Calculated properties

At the HSE06+D3 level, S (space group P3221) (+1.5% uniaxial strain along [0001]) shows a frequency of the lowest Γ-point optical mode (negative values denote imaginary frequencies) of 18.26 cm-1.
According to hybrid DFT (HSE06), Au2HgSiS3Se (space group Cm) has a calculated VBM–CBM gap of 1.57 eV.
According to DD-PBE0, ordered Sn0.5Si0.5SSe (space group C2) (on the lattice of GeSiS2Se2) has a calculated VBM–CBM gap of 2.76 eV.
According to DFT-LDA, ordered BeSe0.5S0.5 (space group Cmmm) has a reciprocal of the direction-averaged inverse hole effective mass of 0.568 m₀.
According to DFT (PBEsol), V3IrPt2 (space group C2/m) has an average volume per atom of 13.7 Å³/atom.
At the DFT (PBEsol) level, ordered Sc0.5In0.5N (space group Amm2) (remark: doubtful) shows a relative permittivity ε_r (electronic contribution, averaged over directions) of 9.953, an average lattice thermal conductivity at room temperature of 11.39 W m-1 K-1, an isotropic average of the lattice thermal conductivity tensor at room temperature in the absence of isotopic disorder of 11.40 W m-1 K-1 and an isotropically averaged refractive index n(λ → ∞) of 3.155.
According to RPA@r2SCAN, TiVCr4 (space group F-43m) has a ΔH_f of -0.04 eV/atom.
According to DFT (r2SCAN), Ge2N2O (space group Imm2) (+0.8% biaxial strain in the (001) plane) has a longest center-to-vertex distance in the Ge coordination polyhedron of 1.847 Å and an out-of-plane strain ε_⊥ for the (001) orientation of -0.654 %.
According to DFT (r2SCAN), GaAl6P2As5 (space group R3m) has a reciprocal of the direction-averaged inverse hole effective mass of 0.281 m₀.
According to MACE-MPA-0+D3(BJ) (machine-learned potential), N (space group P63/mmc) (at 0.5 GPa) has a frequency of the lowest Γ-point optical mode (negative values denote imaginary frequencies) of -70.62 cm-1.
According to DD-RSH-CAM, rhombohedral LaGaO3 (space group R-3c) (-3% uniaxial strain along [0001]) has a calculated minimum direct band gap of 6.610 eV. In experiments on unstrained LaGaO3 (orthorhombic perovskite, Pnma), the band gap is 4.4 eV.
According to rVV10, MnCo2In3 (space group P4/mmm) has a net magnetization of 0.41 Bohr magnetons per atom.
According to DFT (PBEsol), CaSn5Te6 (space group C2/m) has a transverse sound velocity v_t of the polycrystalline aggregate of 2.095 km s⁻¹ and a θ_D from elastic constants of 219.7 K.
According to hybrid DFT (HSE06), Hf2NbV5S12 (space group P1) (+3.6% biaxial strain in the (001) plane, other dimensions held) has a frequency of the lowest Γ-point optical mode (negative values denote imaginary frequencies) of 62.17 cm-1.
According to DFT (PBEsol), Sn3P4 (space group P-43m) has a m_e* of 0.28 m₀.
At the DFT (PBEsol) level, PbMgSnTe3 (space group Imm2) shows an average volume per atom of 30.3 Å³/atom.
According to hybrid DFT (HSE06), Ag3PO4 (space group P-3m1) (+1% uniaxial strain along [11-20]) has a calculated VBM–CBM gap of 1.68 eV.
According to DFT (r2SCAN), RbAgS (space group P4/nmm) has a m_e* of 0.23 m₀.
At the MACE-MPA-0 (machine-learned potential) level, LiSbAs2 (space group I-42d) (remark: without LO-TO splitting) shows a highest phonon wavenumber at q = 0 (without LO–TO splitting) of 391 cm-1.
According to GW (G₀W₀@r2SCAN), CdInPSe (space group R3m) (on the lattice of CdInPS) has a calculated minimum direct band gap of 1.592 eV.
According to PET-OMAD-S (machine-learned potential), TiV2Ga3 (space group Cmmm) has a bulk modulus of 139 GPa.
At the DFT (PBEsol) level, Cu6AlGe (space group P-6m2) shows an average DOS within approximately ±0.2 eV of the Fermi level of 0.323 states/eV per atom.
At the r2SCAN+D3(BJ) level, CsVOBrCl3 (space group P1) (+1% biaxial strain in the (100) plane) (remark: doubtful) shows a relative permittivity ε_r (electronic contribution, averaged over directions) of 3.228 and an isotropically averaged refractive index n(λ → ∞) of 1.797.
At the N12 level, AgBO2 (space group C2/m) shows an average volume per atom of 12.4 Å³/atom.